Simulation summary

We ran r²SCAN on the (110) face of Au2 O4 Sr1 in I4₁/a (terminated by a half-occupied layer of Au over O, from the bulk band edges) and found that its valence band maximum below the vacuum level is 6.5 eV.
We ran HSE on the (101̄0) face of Ga1 Ge1 H1 Sr1 in P3m1 (terminated by GaH over Ge, from the bulk band edges) and found that its E_vac − E_CBM is 4.2 eV.
We ran r²SCAN on the (101̄0) face of Cu1 Ni3 Si2 Sr2 in P3m1 (terminated by a half-occupied layer of SrNi₂ over SrNiCu) and found that its work function Φ is 3.1 eV.
When Li migration by the interstitial mechanism in AlN (wurtzite, charge +1) is calculated with CCSD(T) embedded in RPA+ (remark: this method missed its lab check), the migration energy along the [0 0 1] direction is 1.46 eV.
We ran r2SCAN+rVV10 with HSE06 band edges on substitutional oxygen on the arsenic site in As3 Ca4 in Pbam (site 4g at 0.14 0.86 0, in the growth that favours it most) (remark: further charges may be stable) and found that its charge-state +1 formation energy (EF at the VB maximum) is 1.40 eV, its charge-state 0 formation energy (EF at the VB maximum) is 2.31 eV and its charge-state -1 formation energy (EF at the VB maximum) is 3.65 eV.
When substitutional silicon on the zinc site next to substitutional gallium on the zinc site in wurtzite ZnO is calculated with HSE, the binding energy Eb for Ga_{Zn} (q = +1) + Si_{Zn} (q = +2) → (Ga_{Zn}-Si_{Zn}) (q = +3) (energy cost of separating the pair) is -1.10 eV.
When substitutional lead on the bismuth site in orthorhombic Bi₂SiO₅ in Cmc2₁ is calculated with DD-RSH-CAM, the transition level (1+/1-) above Ev is 1.59 eV and the transition level (1+/1-) below Ec is 3.33 eV.
We ran r²SCAN on a random alloy of Au0.254Ag0.746 in Fm-3m and found that its E_f is 0.0 eV per atom.